AuCu3O2 [R-3m] by PBE+D3(BJ) => electron effective mass 1.05 m_e
MgCd2ZnO4 [Pm] by PBEsol+D3(BJ) => electron effective mass 0.12 m_e
KLiTaNbO6 [R3] by GGA-PBEsol => electron effective mass 1.17 m_e
ordered In0.5Al0.5P [R3m], -2.4% uniaxial strain along [11-20] by r²SCAN => electron effective mass 0.36 m_e
MgLaScO4 [I4mm] by SCAN => electron effective mass 0.64 m_e
LaPbAlTiO6 [P42/mmc], -3% biaxial strain in the (001) plane by GGA-PBEsol (remark: doubtful) => electron effective mass 1.23 m_e
orthorhombic BiNbO4, +4.5% shear strain between [100] and [010] by GGA-PBEsol (remark: doubtful) => electron effective mass 0.99 m_e
GaSc2N3 [P3m1] by LDA => electron effective mass 0.32 m_e
ScInO3 [R3c], +1.5% biaxial strain in the (10-10) plane by GGA-PBE => electron effective mass 0.39 m_e
ceria (CeO2) [Fm-3m], +2% biaxial strain in the (111) plane by MS2 (remark: doubtful) => electron effective mass 3.50 m_e
ordered Sn0.25Ge0.75O2 [P2], -2% uniaxial strain along [001] by optB88-vdW => electron effective mass 0.18 m_e
Ba2CaTi3O9 [P-3m1], on the lattice of Ba2SrTi3O9 by r²SCAN+rVV10 => electron effective mass 0.62 m_e
ordered Ga0.125Al0.875N [P3m1] by GGA-PBE => electron effective mass 0.31 m_e
InGaAlN3 [Cm] by GGA-PBE => electron effective mass 0.16 m_e
Sr2HfTiO6 [Amm2], +3.6% shear strain between [001] and [100] by GGA-PBE (remark: doubtful) => electron effective mass 2.96 m_e
LuGa2AlS6 [R3], +4.5% biaxial strain in the (0001) plane by GGA-PBEsol => electron effective mass 0.17 m_e
rhombohedral perovskite BiAlO3, +1.2% uniaxial strain along [0001] by PW91 => electron effective mass 0.41 m_e
SnHgS2 [R3m], on the lattice of PbHgS2 by rev-vdW-DF2 (remark: doubtful) => electron effective mass 0.25 m_e
LuAl3N4 [P3m1] by GGA-PBE => electron effective mass 0.31 m_e
AlS [P63mc] by r²SCAN+D3(BJ)-ATM => electron effective mass 0.60 m_e
cubic SrF2 [Fm-3m], +0.8% biaxial strain in the (110) plane by GGA-PBEsol => electron effective mass 0.51 m_e
In3AlGa2Se6, two-dimensional structure, +1.2% biaxial strain in its plane by rVV10 => electron effective mass 0.17 m_e
ordered Zn0.75Cd0.25Te [P63mc] by GGA-PBEsol => electron effective mass 0.08 m_e
GaAl3P2As2 [Pm], +0.8% uniaxial strain along [001] by GLLB-SC (remark: doubtful) => electron effective mass 0.31 m_e
wurtzite AlSb [P63mc] by r²SCAN+D4 (remark: doubtful) => electron effective mass 0.16 m_e [lab value: AlSb (zincblende, F-43m): electron mass 0.39 m_e (X minimum)]
Al4PAs2Sb [Pm] by r²SCAN (remark: doubtful) => electron effective mass 0.29 m_e
KNaCr2Se4 [C2/m], spins ferromagnetic by GGA-PBEsol (remark: doubtful) => electron effective mass 0.39 m_e
Sc2BN3 [Immm] by GGA-PBE (remark: doubtful: the gap is so narrow that the bands may be inverted) => electron effective mass 0.37 m_e
GeSc2Se2Te2 [I-4m2], +2.25% uniaxial strain along [100], other dimensions held by GGA-PBE (remark: doubtful: the gap is so narrow that the bands may be inverted) => electron effective mass 0.35 m_e
YTaO4 [Cmmm] by r²SCAN => electron effective mass 0.89 m_e
LaHfNO2 [Pmma], on the lattice of LaTiNO2 by MS2 => electron effective mass 0.47 m_e
Li2TaNbO6 [R3] by LDA (remark: doubtful) => electron effective mass 1.12 m_e